| formula | case | theory | remark | result |
|---|---|---|---|---|
| low-density non-crystalline InGaZnO4 (mass density 5.24 g/cm³) | O atom (bonded to 1 In and 2 Ga; 3.30 Å from the defect) at an O vacancy holding one H (charge -1; as H on metal; the missing O was bonded to 1 Ga and 2 Zn; nearest metals Zn at 1.3 Å, Zn at 1.6 Å, Ga at 1.7 Å, In at 3.1 Å and Zn at 3.5 Å) | DFT (r2SCAN) | such values missed their lab check; a learned potential made the glass; metals trap two of the electrons, and in HSE06 such forms are almost never as stable as charge +1 | quadrupole coupling C_Q of ¹⁷O 4.42 MHz; field-gradient asymmetry η 0.64 |
| gaseous BCl2SiH2Cl | - | ωB97X-D3(BJ) | - | dipole moment 1.04 D |
| dehydrated amorphous SiO2 surface exposing strained silicon atoms and bearing 1.4 free OH groups per square nanometer | O atom (in C5H9O2; bonded to C; accepting an H bond from O) of reacted tBuCOOH (split into C5H9O2 (on Si) and H (on O)), θ = 0.69 nm⁻² | HSE06 ΔSCF on r²SCAN+rVV10 geometries | not checked against measurements; one small patch, and a learned potential made the glass; the surface is metastable, as it has a lower form; other products may be lower | core-level O 1s binding-energy shift (relative to O bonded to C in gaseous tBuCOOH) 0.19 eV |
| one N atom replacing one O atom in amorphous In-Ga-Zn oxide (In:Ga:Zn atomic ratio 1:3:2) | substituting for O that had Ga neighbors at 1.86, 1.87 and 2.19 Å and one In at 2.30 Å, Fermi energy at the conduction band edge, with respect to ½N2 and ½O2 | DD-PBE0 | a learned potential made the glass; not checked against measurements, and a related check on crystals missed; one site in one model; includes a lasting rearrangement of the glass | formation energy (charge +1) 6.19 eV |
| TiN(100) (clean surface) | reaction [CH3O]* + Ru(EtCp)2 → EtCp* + [CH3O]Ru(EtCp) (Ru(EtCp)2 = bis(ethylcyclopentadienyl)ruthenium) at a full inhibitor layer of trimethoxy(propyl)silane (bound by Si(nPr)(OMe)3 → SiC5H13O2* + CH3O*; 1.7 per nm²), less one molecule per cell,, 1.78 nm² supercell, gas pressure 10 Pa | transition-state theory on optB88-vdW//r²SCAN+rVV10 | not checked against measurements; an unconfirmed saddle; its electronic state is in doubt; with estimated vibrations | log10 of the rate constant of the reaction from the adsorbed state in s⁻¹ (250 °C) -7.6 |
| one potassium atom on free-standing monolayer 1H-MoSe2 with oxygen in place of one selenium of the upper face | - | HSE06+rVV10 on r²SCAN+rVV10 geometries | not checked against measurements | barrier to pass through the sheet from where it lands (from above) 7.09 eV; barrier to pass through the sheet from where it lands (from below) 6.52 eV |
| gaseous tris(acetylacetonato)cobalt (Co(acac)3) | C atom (bonded to O and 2 C; one of 6 alike), free molecule | PBEsol ΔSCF on r²SCAN+rVV10 geometries | - | core-level C 1s binding energy (from the vacuum level, calibrated to one measured line) 291.61 eV; core-level C 1s binding-energy shift (relative to C bonded to 4 H in gaseous CH4) 0.77 eV |
| gaseous TaCl4(StBu) | name: (tert-butanethiolato)tetrachlorotantalum | binary-encounter-Bethe (BEB) theory on Hartree-Fock orbitals with an ωB97M-V threshold | not checked against measurements; Hartree-Fock's electronic state may differ from DFT's | peak total electron-impact ionization cross section 28.9 Å²; electron energy at the peak of the ionization cross section 73 eV |
| gas-phase dissociative electron attachment e⁻ + Sn(dmamp) → Sn⁻ + dmamp | dmamp: 1-dimethylamino-2-methyl-2-propoxo | B2GP-PLYP-D3(BJ)//ωB97X-D3(BJ) | not checked against measurements | thermochemical threshold energy at 0 K 2.85 eV |
| gas-phase ion-pair dissociation e⁻ + FeCl2 → FeCl⁺ + Cl⁻ + e⁻ | - | r²SCAN-D4//ωB97X-D3(BJ) | not checked against measurements | thermochemical threshold energy at 0 K 9.14 eV |
| Gd- and Nb-codoped o-Hf0.5Zr0.5O2 (Pca2₁), Gd at 12.5% and Nb at 12.5% of the cation sublattice | fully relaxed, one Hf12Zr12Gd4Nb4O64 SQS, lowest unconstrained polarization switching pathway found for 32 f.u. | HSE06 on r²SCAN+rVV10 geometries | not checked against measurements | switching barrier 5.4 meV per formula unit |
| amorphous In-Zn mixed oxide with a molar In-to-Zn ratio of 1:3 | In atom (with a share of the trapped electrons; neighbours O at 2.20, 2.21, 2.32 and 2.32 Å; nearest metal Zn at 2.87 Å; 1.9 Å from the defect) at an O vacancy (charge 0; the missing O was bonded to 1 In and 3 Zn; nearest metals Zn at 1.7 Å, In at 1.9 Å, Zn at 1.9 Å, Zn at 2.2 Å and Zn at 3.0 Å) | LAK on r²SCAN geometries | such values missed their lab check, which had only other elements; a learned potential made the glass; it may ionize in a larger cell | quadrupole coupling C_Q of ¹¹⁵In -226 MHz; field-gradient asymmetry η 0.70 |